Calculated properties

Within r²SCAN+rVV10, cubic CoHfF₆ (Fm3̄m) is found to have a volume of 16 Å³ per atom.